DFT results

Q: What does HSE06-D3(BJ)//r2SCAN+rVV10 with a ωB97M-V cluster correction give for the etch step (*NH)(*O)2SiF + H2O(g) → (*NH)(*O)SiF(OH) + *OH (H2O breaking the Si-O back bond; NH in place of one of the site's O neighbours) on α-cristobalite SiO2(101) with 4.9 single silanols per nm² (1.63 nm² cell) (remark: r2SCAN+rVV10 missed its lab check on barriers; a higher saddle may lie on the way)?
A: The E(TS) − E(adsorbed reactants) is 1.88 eV, the ΔE_TS vs. isolated reactants is 1.23 eV and the backward barrier is 1.22 eV.

Task: estimate the r2SCAN+rVV10 result for the reaction butanal → C4H8O(H)* (in which the surface's Si-H bond parts, with what it took from the surface in brackets) on Si(100)-2×1:H, with a single H on every dimer atom (cell footprint 1.18 nm²) (remark: this method missed its lab check on barriers).
Answer: E_TS − E_IS, with the adsorbed state as initial state (IS) 1.16 eV and saddle-point energy relative to the isolated reactants 0.82 eV